DFT results

At the PET-OMat-S (machine-learned potential) level, rhombohedral Ge$_5$Si$_9$ (space group R3m) shows a heat of formation of 0.02 eV atom⁻¹.

According to r2SCAN+rVV10, orthorhombic Ni$_2$CoSi$_6$ (space group Immm) has a heat of formation of -0.43 eV atom⁻¹.